First-principles data

Calculations on MgTiPtZn in F-43m with r2SCAN meta-GGA yield a bulk over shear modulus of 2.64, a longitudinal sound speed of 4.75 km/s, a transverse sound speed of 2.38 km/s, a mean sound speed of 2.67 km/s, a Debye temperature of 319 K and a minimum lattice thermal conductivity of 0.85 W/(m K).
Calculations on monoclinic Sc₆SbAs₃P₂ in C2/m, #12 with r2SCAN meta-GGA (remark: metallic, and in good metals electrons carry most of the heat) yield a bulk over shear modulus of 1.56, a longitudinal sound speed of 6.08 km/s, a transverse sound speed of 3.58 km/s, a mean sound speed of 3.96 km/s, a Debye temperature of 430 K and a minimum lattice thermal conductivity of 0.98 W/(m K).
With r2SCAN+U, we obtain for orthorhombic SrV₃O₇ in Pnma, #62 a bulk over shear modulus of 1.39, a longitudinal sound speed of 4.58 km/s, a transverse sound speed of 2.78 km/s, a mean sound speed of 3.07 km/s, a Debye temperature of 382 K and a minimum lattice thermal conductivity of 0.98 W/(m K).
With r2SCAN meta-GGA, we obtain for rhombohedral Pt₄Ag in R3̄m, #166 (remark: metallic, and in good metals electrons carry most of the heat) a bulk over shear modulus of 4.20, a longitudinal sound speed of 3.99 km/s, a transverse sound speed of 1.70 km/s, a mean sound speed of 1.92 km/s, a Debye temperature of 229 K and a minimum lattice thermal conductivity of 0.66 W/(m K).
Calculations on monoclinic Sc₂Ni₂Al in C2/c, #15 with r2SCAN meta-GGA (remark: metallic, and in good metals electrons carry most of the heat) yield a bulk over shear modulus of 2.65, a longitudinal sound speed of 5.95 km/s, a transverse sound speed of 2.98 km/s, a mean sound speed of 3.34 km/s, a Debye temperature of 395 K and a minimum lattice thermal conductivity of 1.0 W/(m K).
With r2SCAN meta-GGA, we obtain for tetragonal V₅Cr₄Co in P4/mmm, #123 (remark: metallic, and in good metals electrons carry most of the heat) a bulk over shear modulus of 2.20, a longitudinal sound speed of 5.93 km/s, a transverse sound speed of 3.16 km/s, a mean sound speed of 3.53 km/s, a Debye temperature of 453 K and a minimum lattice thermal conductivity of 1.3 W/(m K).
With r2SCAN+U, we obtain for tetragonal MgMn(SeO₄)₂ in I4̄m2, #119 a bulk over shear modulus of 2.42, a longitudinal sound speed of 5.83 km/s, a transverse sound speed of 3.01 km/s, a mean sound speed of 3.37 km/s, a Debye temperature of 440 K and a minimum lattice thermal conductivity of 1.3 W/(m K).
With r2SCAN meta-GGA, we obtain for rhombohedral LiZnAsO₄ in R3, #146 a bulk over shear modulus of 2.89, a longitudinal sound speed of 5.40 km/s, a transverse sound speed of 2.63 km/s, a mean sound speed of 2.95 km/s, a Debye temperature of 377 K and a minimum lattice thermal conductivity of 1.1 W/(m K).
With r2SCAN meta-GGA, we obtain for tetragonal MgBeSi₂P₄ in I4̄, #82 a bulk over shear modulus of 1.71, a longitudinal sound speed of 8.15 km/s, a transverse sound speed of 4.68 km/s, a mean sound speed of 5.19 km/s, a Debye temperature of 582 K and a minimum lattice thermal conductivity of 1.4 W/(m K).
Calculations on orthorhombic Ba₄Mn₃O₁₀ in Cmce, #64 with r2SCAN+U yield a bulk over shear modulus of 1.96, a longitudinal sound speed of 5.54 km/s, a transverse sound speed of 3.05 km/s, a mean sound speed of 3.40 km/s, a Debye temperature of 419 K and a minimum lattice thermal conductivity of 1.1 W/(m K).
With r2SCAN+rVV10, we obtain for tetragonal CdIn₂SiAs₄ in I4̄2m, #121 a bulk over shear modulus of 2.09, a longitudinal sound speed of 4.45 km/s, a transverse sound speed of 2.41 km/s, a mean sound speed of 2.68 km/s, a Debye temperature of 270 K and a minimum lattice thermal conductivity of 0.59 W/(m K).
Calculations on Rh7Sb in Fm-3m with r2SCAN meta-GGA (remark: metallic, and in good metals electrons carry most of the heat) yield a bulk over shear modulus of 2.02, a longitudinal sound speed of 5.88 km/s, a transverse sound speed of 3.21 km/s, a mean sound speed of 3.58 km/s, a Debye temperature of 438 K and a minimum lattice thermal conductivity of 1.2 W/(m K).
With r2SCAN+U, we obtain for Ni3PtO6 in R3 a bulk over shear modulus of 2.37, a longitudinal sound speed of 6.23 km/s, a transverse sound speed of 3.24 km/s, a mean sound speed of 3.62 km/s, a Debye temperature of 502 K and a minimum lattice thermal conductivity of 1.5 W/(m K).
With r2SCAN meta-GGA, we obtain for monoclinic Ni₂Rh₂Zn in C2/m, #12 (remark: metallic, and in good metals electrons carry most of the heat) a bulk over shear modulus of 2.48, a longitudinal sound speed of 5.54 km/s, a transverse sound speed of 2.83 km/s, a mean sound speed of 3.18 km/s, a Debye temperature of 408 K and a minimum lattice thermal conductivity of 1.2 W/(m K).
With r2SCAN meta-GGA, we obtain for orthorhombic Co₃Pd₃Pt₂ in Cmmm, #65 (remark: metallic, and in good metals electrons carry most of the heat) a bulk over shear modulus of 2.43, a longitudinal sound speed of 4.85 km/s, a transverse sound speed of 2.50 km/s, a mean sound speed of 2.80 km/s, a Debye temperature of 347 K and a minimum lattice thermal conductivity of 0.95 W/(m K).
With r2SCAN meta-GGA, we obtain for tetragonal MgRh₅Al₄ in P4/mmm, #123 (remark: metallic, and in good metals electrons carry most of the heat) a bulk over shear modulus of 1.68, a longitudinal sound speed of 6.54 km/s, a transverse sound speed of 3.77 km/s, a mean sound speed of 4.18 km/s, a Debye temperature of 523 K and a minimum lattice thermal conductivity of 1.4 W/(m K).
With r2SCAN meta-GGA, we obtain for tetragonal Ag₉Ga₂Sn in P4/mmm, #123 (remark: metallic, and in good metals electrons carry most of the heat) a bulk over shear modulus of 4.12, a longitudinal sound speed of 3.59 km/s, a transverse sound speed of 1.53 km/s, a mean sound speed of 1.73 km/s, a Debye temperature of 199 K and a minimum lattice thermal conductivity of 0.55 W/(m K).
Calculations on MgCdO2 in R-3m with r2SCAN meta-GGA yield a bulk over shear modulus of 2.00, a longitudinal sound speed of 6.41 km/s, a transverse sound speed of 3.51 km/s, a mean sound speed of 3.91 km/s, a Debye temperature of 521 K and a minimum lattice thermal conductivity of 1.5 W/(m K).
Calculations on tetragonal La₂NTeF in I4̄m2, #119 with r2SCAN meta-GGA yield a bulk over shear modulus of 2.13, a longitudinal sound speed of 4.15 km/s, a transverse sound speed of 2.23 km/s, a mean sound speed of 2.49 km/s, a Debye temperature of 261 K and a minimum lattice thermal conductivity of 0.60 W/(m K).
With r2SCAN meta-GGA, we obtain for CaMg2Ag4Zn in R-3m (remark: metallic, and in good metals electrons carry most of the heat) a bulk over shear modulus of 2.94, a longitudinal sound speed of 3.47 km/s, a transverse sound speed of 1.68 km/s, a mean sound speed of 1.89 km/s, a Debye temperature of 208 K and a minimum lattice thermal conductivity of 0.52 W/(m K).
Calculations on rhombohedral ordered Sr₀.₅Ca₀.₅MgIn₂ in R3̄m, #166 with r2SCAN meta-GGA (remark: metallic, and in good metals electrons carry most of the heat) yield a bulk over shear modulus of 1.77, a longitudinal sound speed of 3.57 km/s, a transverse sound speed of 2.02 km/s, a mean sound speed of 2.25 km/s, a Debye temperature of 220 K and a minimum lattice thermal conductivity of 0.46 W/(m K).
Calculations on monoclinic Y₂Au₃Ga₂ in C2/m, #12 with r2SCAN meta-GGA (remark: metallic, and in good metals electrons carry most of the heat) yield a bulk over shear modulus of 2.56, a longitudinal sound speed of 3.81 km/s, a transverse sound speed of 1.93 km/s, a mean sound speed of 2.16 km/s, a Debye temperature of 237 K and a minimum lattice thermal conductivity of 0.58 W/(m K).
With r2SCAN meta-GGA, we obtain for Nb2PdIn in Pmma (remark: metallic, and in good metals electrons carry most of the heat) a bulk over shear modulus of 3.05, a longitudinal sound speed of 4.81 km/s, a transverse sound speed of 2.30 km/s, a mean sound speed of 2.58 km/s, a Debye temperature of 295 K and a minimum lattice thermal conductivity of 0.77 W/(m K).
Calculations on tetragonal Na₂BaU₂O₇ in I4/mmm, #139 with r2SCAN+U yield a bulk over shear modulus of 1.91, a longitudinal sound speed of 4.81 km/s, a transverse sound speed of 2.67 km/s, a mean sound speed of 2.98 km/s, a Debye temperature of 352 K and a minimum lattice thermal conductivity of 0.89 W/(m K).